{"formula": "DyNiGa2", "sg": "Cmcm", "case": "(001) surface, ending in Ga over DyNi", "xc": "r2SCAN", "direction-averaged surface stress (tensile positive) [N/m]": 1.6}